First-principles data

With r²SCAN+rVV10, we obtain for a Co substitutional on Si (site 1 of 3) in ordered Sn₀.₂₅Si₀.₂₅Ge₀.₅ (space group Pm, no. 6) (1 in 6) (remark: doubtful: it includes the strain energy of another functional's geometry) a substitutional energy of 1.55 eV. Calculations on a Si substitutional on Al (site 2 of 3) in ordered Ga₀.₅Al₁.₅O₃ (space group P1, no. 1) (1 in 9) with r2SCAN meta-GGA yield a substitutional energy of 4.27 eV. Calculations on O substituting for N (site 2 of 4) in Sc5AlN6 (space group P2/m) (1 in 12) with DFT-LDA (remark: doubtful: it includes the strain energy of another functional's geometry) yield a substitutional energy of -3.18 eV. Calculations on a N substitutional on O (next to 2 Nb) in Ba₂NbO₆Zr (space group P4/mmm, no. 123) (1 in 24) with SevenNet-0 (machine-learned potential) yield a substitutional energy of 2.42 eV. With MACE-MPA-0 (machine-learned potential), we obtain for Bi substituting for Si (next to 4 C) in Si3C2Ge (space group I-4m2) (1 in 15) a substitutional energy of 3.97 eV. Calculations on a Pb substitutional on Ag in chalcopyrite silver gallium diselenide (1 in 8) with DFT-LDA (remark: doubtful: it includes the strain energy of another functional's geometry) yield a substitutional energy of 0.88 eV. Calculations on Sn substituting for Bi in a sheet of BiSbS3 (1 in 4) with r2SCAN meta-GGA yield a substitutional energy of 0.37 eV. Calculations on S substituting for Se in kieserite-type MgH2SeO5 (space group C2/c) (1 in 4) with DFT (PBE) yield a substitutional energy of -3.20 eV. With r2SCAN meta-GGA, we obtain for a Rb substitutional on K in Cl₃K₂Na (space group P3̄m1, no. 164) (1 in 8) (remark: doubtful: it includes the strain energy of another functional's geometry) a substitutional energy of 0.11 eV. Calculations on a Bi substitutional on Ge (site 5 of 5) in ordered NiGe₀.₆₂₅Si₀.₃₇₅ (space group Pm, no. 6) (1 in 10) with DFT (PBE) yield a substitutional energy of 1.76 eV. With PET-MAD-S 1.6+D3(BJ) (machine-learned potential), we obtain for a Sn substitutional on As (site 3 of 3) in As₅In₆P (space group P2, no. 3) (1 in 10) a substitutional energy of 1.60 eV. With AM05, we obtain for V substituting for Zr (site 2 of 4) in Zr4PtPd3Si4 (space group Pm) (1 in 8) (remark: doubtful: it includes the strain energy of another functional's geometry) a substitutional energy of 1.92 eV.